Calculated properties

[r²SCAN+rVV10] wurtzite-phase Zn0.67Mg0.33O (0001) layer between two grounded Hf-terminated HfN (111) contacts, 8 cation planes thick, ordered alloy with zigzag chains of the rarer cation, rock-salt HfN strained to fit the film, single domain, at the interface that the polarization points away from (remark: not checked against measurements; an interface reacted): areal density of contacts from the film's O to the electrode's Hf = 33.0 per nm², shortest length of contacts from the film's O to the electrode's Hf = 2.11 Å, mean length of contacts from the film's O to the electrode's Hf = 2.14 Å, areal density of contacts from the film's Mg to the electrode's Hf = 7.3 per nm², shortest length of contacts from the film's Mg to the electrode's Hf = 3.61 Å, mean length of contacts from the film's Mg to the electrode's Hf = 3.61 Å